Ti6IrAs2 (space group P-62m) was studied in r²SCAN, where its average Bader volume per Ti atom equals 11.8 Å³, its average Bader volume per Ir atom equals 27.1 Å³ and its average Bader volume per As atom equals 24.0 Å³.
Within r²SCAN, Fe₆GaTi (space group Cmmm) is found to have an average Bader volume per Ti atom of 9.6 Å³, an average Bader volume per Fe atom of 12.7 Å³ and an average Bader volume per Ga atom of 13.6 Å³.
potassium magnesium chloride (space group Pnma) was studied in r²SCAN, where its average Bader volume per K atom equals 20.9 Å³, its average Bader volume per Mg atom equals 5.5 Å³ and its average Bader volume per Cl atom equals 31.3 Å³.
Within r2SCAN+rVV10, C₆H₃KN₂O₄ (space group Cc) is found to have an average Bader volume per K atom of 21.4 Å³, an average Bader volume per C atom of 7.3 Å³, an average Bader volume per O atom of 16.8 Å³, an average Bader volume per N atom of 16.6 Å³ and an average Bader volume per H atom of 4.3 Å³.